| Compound | Case | Method | Remark | Result |
|---|---|---|---|---|
| non-crystalline In–Ga–Zn oxide with [In]:[Ga]:[Zn] = 1:1:4 | O atom (of a hydroxyl; neighbours Zn at 1.98 Å (which has 3 O), Zn at 2.01 Å (4 O), Zn at 2.15 Å (5 O); H at 1.002 Å; 1.0 Å from the defect) at interstitial H (charge -1; as a hydroxyl; nearest metals Zn at 2.3 Å, Zn at 2.7 Å, Zn at 2.7 Å, Ga at 2.8 Å and In at 2.8 Å) | LAK on r2SCAN geometries | such values missed their lab check; a learned potential made the glass; metals trap two of the electrons, and in HSE06 such forms are almost never as stable as charge +1; includes a lasting rearrangement of the glass | NQCC C_Q for ¹⁷O -3.94 MHz; quadrupole asymmetry parameter η 0.53 |
| amorphous In-Ga-O with In:Ga = 1:2 | O atom (bonded to 3 In; 3.40 Å from the defect) at an O vacancy (charge 0; the missing O was bonded to 1 In and 2 Ga; nearest metals Ga at 1.5 Å, In at 1.5 Å, Ga at 2.5 Å, Ga at 3.3 Å and In at 3.4 Å) | DFT (r2SCAN) | such values missed their lab check; a learned potential made the glass | NQCC C_Q for ¹⁷O 4.76 MHz; quadrupole asymmetry parameter η 0.62 |
| amorphous Ga-Zn-O with Ga:Zn = 1:1 | O atom (bonded to 2 Ga and 1 Zn at 1.83 to 2.01 Å), defect-free, quenched sample 7 | HSE06 on r2SCAN geometries | such values missed their lab check; a learned potential made the glass | NQCC C_Q for ¹⁷O 5.18 MHz |
| non-crystalline In–Ga–Zn oxide with [In]:[Ga]:[Zn] = 1:4:1 | O atom (bonded to 2 Ga; to 1 In and 2 Ga without the defect; 3.74 Å from the defect) at interstitial H (charge -1; as a hydroxyl; nearest metals Ga at 2.4 Å, Ga at 2.5 Å, In at 2.5 Å, Ga at 3.3 Å and Ga at 3.5 Å) | LAK on r2SCAN geometries | such values missed their lab check; a learned potential made the glass; the structure isn't a minimum in HSE06; metals trap two of the electrons, and in HSE06 such forms are almost never as stable as charge +1; includes a lasting rearrangement of the glass; the sign means little, as η is near 1 | NQCC C_Q for ¹⁷O 4.58 MHz |
| amorphous In-Zn oxide (In:Zn = 1:2) | O atom (bonded to 2 In and 2 Zn; 3.29 Å from the defect) at an O vacancy with one H 2.6 Å away (charge -1; as H on metal; the missing O was bonded to 2 In and 1 Zn; the metals nearest to the vacant site are Zn at 1.7 Å, In at 1.7 Å, In at 1.9 Å, In at 3.2 Å and Zn at 3.7 Å) | LAK on r2SCAN geometries | such values missed their lab check; a learned potential made the glass; metals trap two of the electrons, and in HSE06 such forms are almost never as stable as charge +1 | NQCC C_Q for ¹⁷O 1.14 MHz |
| amorphous Ga-Zn oxide (Ga:Zn = 1:2) | O atom (bonded to 2 Ga and 1 Zn at 1.87 to 2.04 Å), defect-free, quenched sample 3 | DFT (r2SCAN) | such values missed their lab check; a learned potential made the glass | NQCC C_Q for ¹⁷O 4.58 MHz; quadrupole asymmetry parameter η 0.39 |
| amorphous In-Ga-Zn oxide (In:Ga:Zn = 5:1:3) | O atom (bonded to 3 In; to 3 In and 1 Zn without the defect; 1.77 Å from the defect) at an O vacancy (charge +2; the missing O was bonded to 3 In and 1 Zn; nearest metals Zn at 2.1 Å, In at 2.5 Å, In at 2.6 Å, In at 2.8 Å and Zn at 3.1 Å) | LAK on r2SCAN geometries | such values missed their lab check; a learned potential made the glass; includes a lasting rearrangement of the glass | NQCC C_Q for ¹⁷O 4.55 MHz |
| amorphous In-Ga-O with In:Ga = 1:1 | O atom (bonded to 1 In and 2 Ga; 2.88 Å from the defect) at an O vacancy holding two H (charge +2; as one H on metal and a hydroxyl; the missing O was bonded to 2 In and 1 Ga; nearest metals Ga at 1.8 Å, In at 2.3 Å, In at 2.9 Å, In at 3.7 Å and Ga at 3.7 Å) | LAK on r2SCAN geometries | such values missed their lab check; a learned potential made the glass | NQCC C_Q for ¹⁷O 3.75 MHz |
| amorphous In-Zn oxide (In:Zn = 2:1) | O atom (bonded to 2 In and 1 Zn; 3.98 Å from the defect) at an O vacancy with one H 3.1 Å away (charge -1; as H on metal; the missing O was bonded to 3 In; the metals nearest to the vacant site are In at 1.5 Å, In at 2.1 Å, In at 2.4 Å, Zn at 2.4 Å and In at 3.6 Å) | HSE06 on r2SCAN geometries | such values missed their lab check; a learned potential made the glass; it may ionize in a larger cell; metals trap two of the electrons, and in HSE06 such forms are almost never as stable as charge +1; includes a lasting rearrangement of the glass | NQCC C_Q for ¹⁷O -3.94 MHz |
| non-crystalline In–Ga–Zn oxide with [In]:[Ga]:[Zn] = 1:1:2 | O atom (bonded to 1 In, 1 Ga and 1 Zn; 3.72 Å from the defect) at interstitial H (charge +1; as a hydroxyl; nearest metals Zn at 2.4 Å, Zn at 2.4 Å, Zn at 2.5 Å, In at 2.7 Å and Zn at 2.8 Å) | DFT (r2SCAN) | such values missed their lab check; a learned potential made the glass; includes a lasting rearrangement of the glass | NQCC C_Q for ¹⁷O 4.88 MHz; quadrupole asymmetry parameter η 0.12 |
| amorphous In-Ga-Zn oxide (In:Ga:Zn = 2:1:3) | O atom (bonded to 2 In and 2 Zn at 1.96 to 2.25 Å), defect-free, quenched sample 3 | HSE06 on r2SCAN geometries | such values missed their lab check; a learned potential made the glass | NQCC C_Q for ¹⁷O 2.93 MHz |
| amorphous Ga-Zn-O with Ga:Zn = 1:5 | O atom (bonded to 2 Ga and 1 Zn; 3.18 Å from the defect) at interstitial H (charge -1; as a hydroxyl; nearest metals Ga at 2.4 Å, Zn at 2.6 Å, Zn at 2.7 Å, Zn at 2.8 Å and Zn at 2.8 Å) | LAK on r2SCAN geometries | such values missed their lab check; a learned potential made the glass; metals trap two of the electrons, and in HSE06 such forms are almost never as stable as charge +1; includes a lasting rearrangement of the glass | NQCC C_Q for ¹⁷O 4.18 MHz |
| non-crystalline In–Ga–Zn oxide with [In]:[Ga]:[Zn] = 5:1:6 | O atom (bonded to 2 In and 1 Zn; 2.66 Å from the defect) at an O vacancy (charge +2; the missing O was bonded to 2 In and 2 Zn; nearest metals Zn at 2.1 Å, In at 2.2 Å, In at 2.6 Å, Zn at 2.8 Å and Zn at 3.1 Å) | DFT (r2SCAN) | such values missed their lab check; a learned potential made the glass | NQCC C_Q for ¹⁷O 4.80 MHz; quadrupole asymmetry parameter η 0.34 |
| amorphous In-Zn oxide (In:Zn = 1:3) | O atom (bonded to 1 In and 3 Zn; 2.70 Å from the defect) at an O vacancy (charge +2; the missing O was bonded to 2 In and 2 Zn; nearest metals Zn at 2.3 Å, Zn at 2.4 Å, In at 2.5 Å, In at 2.6 Å and Zn at 2.9 Å) | DFT (r2SCAN) | such values missed their lab check; a learned potential made the glass | NQCC C_Q for ¹⁷O 1.89 MHz; quadrupole asymmetry parameter η 0.70 |
| amorphous In-Ga-Zn oxide (In:Ga:Zn = 3:1:2) | O atom (neighbours Ga at 1.88 Å (which has 5 O), Zn at 2.07 Å (5 O), In at 2.08 Å (5 O), Zn at 2.27 Å (5 O); 3.16 Å from the defect) at an O vacancy (charge +2; the missing O was bonded to 3 In; nearest metals In at 2.5 Å, In at 2.6 Å, In at 3.0 Å, Zn at 3.2 Å and Zn at 3.4 Å) | DFT (r2SCAN) | such values missed their lab check; a learned potential made the glass | NQCC C_Q for ¹⁷O 3.48 MHz; quadrupole asymmetry parameter η 0.81 |
| amorphous Ga-Zn-O with Ga:Zn = 2:1 | O atom (bonded to 2 Ga and 1 Zn; 3.11 Å from the defect) at interstitial H (charge -1; as a hydroxyl; nearest metals Ga at 2.4 Å, Ga at 2.5 Å, Ga at 2.6 Å, Ga at 2.8 Å and Zn at 3.0 Å) | HSE06 on r2SCAN geometries | such values missed their lab check; a learned potential made the glass; metals trap two of the electrons; includes a lasting rearrangement of the glass | NQCC C_Q for ¹⁷O 5.36 MHz |